Computed values

cubic double perovskite NbYBa₂O₆, Y 3d, reference: yttrium, in space group 194
functional: DFT-r2SCAN
binding energy from the valence band top: 154.37 eV
binding energy shift: -1.43 eV
initial state part of the shift: -3.81 eV
screening part of the shift: 2.38 eV